Computed values

With derived from AMSET without the carriers' screening of phonons (r2SCAN's bands fitted to HSE06's, with spin-orbit coupling), and from the phonons' Boltzmann equation (r2SCAN), we obtain for CsGaP2 (Cmme, orthorhombic) a dimensionless figure of merit at 900 K, optimized over hole concentration, with the phonon thermal conductivity scaled from 300 K of 0.93.

With HSE06, we obtain for KIn3Se3 (Pnnm, orthorhombic) a theoretical E_g^dir of 1.47 eV and a theoretical E_g^SOC of 1.42 eV.

With r²SCAN, we obtain for Sc2GaN3 (Cmc21, orthorhombic) a calculated density of 4.41 g cm⁻³, a decomposition energy ΔE_d (compound minus competing phases) of 200 meV/atom and a cohesive energy per atom of 5.68 eV per atom.

Calculations on Pt3SnO8 (P2/m, monoclinic) (temperature: 300, mass of: Sn, mass: 178.5) with Boltzmann equation in r2SCAN, with Sn's mass set to 178.5 yield a r2SCAN Boltzmann-transport lattice thermal conductivity κ_lat at room temperature, averaged over x, y and z, with the mass of one element artificially changed of 50.64 W m-1 K-1, a maximum directional κ_L at room temperature from the r2SCAN phonon Boltzmann transport equation with one element's mass modified of 100.36 W m-1 K-1, a lattice thermal conductivity along the least conductive direction at room temperature (BTE, r2SCAN, one element's atomic mass modified) of 12.45 W m-1 K-1, a κ_lat anisotropy ratio (max/min) at room temperature from the r2SCAN phonon BTE with mass substitution on a single element of 8.06, an isotopically pure average lattice thermal conductivity at room temperature (r2SCAN, BTE, one element's mass changed) of 52.75 W m-1 K-1 and an average phonon linewidth-to-frequency ratio at room temperature from the r2SCAN Boltzmann transport equation with the mass of one element modified of 0.39 %.

Calculations on NiPtS2Br2(0001) (P-3m1, trigonal) with r2SCAN+rVV10 yield a surface energy per unit area of 0.14 J m⁻².

Calculations on AgBeAlO3 (P3m1, trigonal) with HSE06 yield a theoretical E_g^dir of 4.13 eV and a theoretical E_g^SOC of 3.23 eV.

Calculations on ZnNi3F8 (R-3, rhombohedral) with r2SCAN+U yield an elastic shear modulus of 58 GPa and a tensile modulus of 153 GPa.

With r2SCAN+rVV10, we obtain for HgNbS2 (Pmc21, orthorhombic) a formation energy per atom of -0.94 eV per atom.

With r2SCAN+rVV10, we obtain for Li4Ca(O2)3 (P-6c2, hexagonal) a theoretical band-gap energy of 2.46 eV.

With r²SCAN, we obtain for SrMg2Sb2 (P-3m1, trigonal) a bulk elastic modulus of 41 GPa.

With r²SCAN, we obtain for Hf4O5N2 (I4cm) a theoretical band-gap energy of 3.21 eV.

Calculations on In4Se(321) (I4/m, tetragonal) with r2SCAN+rVV10 yield a surface energy per unit area of 0.44 J m⁻².